formula; case; functional; remark; electric quadrupole coupling constant C_Q of the ²H nucleus [MHz]; quadrupolar asymmetry parameter η_Q
low-density amorphous InGaZnO4 (4.75 g/cm³); "H atom (neighbours Ga at 1.69 Å (which has 3 O), In at 2.12 Å (5 O); nearest O at 2.64 and 2.79 Å) at an O vacancy holding two H (charge +2; as one H on metal and a hydroxyl; the missing O was bonded to 2 In, 1 Ga and 1 Zn; nearest metals Ga at 1.9 Å, In at 2.2 Å, In at 2.6 Å, Zn at 2.6 Å and Zn at 3.5 Å)"; LAK on r²SCAN geometries; "such values missed their lab check, which had only other elements; a learned potential made the glass"; 0.046; 0.53
a-InGaZnO (In:Ga:Zn = 3:1:2); "H atom (neighbours Zn at 1.62 Å (which has 3 O), Zn at 1.84 Å (4 O); nearest O at 2.38 and 2.72 Å) at an O vacancy holding two H (charge 0; as two H on metals; the missing O was bonded to 2 In, 1 Ga and 1 Zn; nearest metals In at 2.1 Å, In at 2.1 Å, Ga at 2.3 Å, Zn at 2.8 Å and Ga at 3.3 Å)"; r2SCAN; "such values missed their lab check, which had only other elements; a learned potential made the glass; includes a lasting rearrangement of the glass"; 0.053; 0.37